Simulation summary

With GLLB-SC, we obtain for CaCdF$_4$ (R-3m) (under biaxial strain of +2.25% in the (10-10) plane) an electron effective mass m* of 0.70 m0.
Calculations on SnSi$_5$C$_6$ (C2) (under an applied pressure of 5 GPa) with r2SCAN yield an electron effective mass m* of 0.29 m0.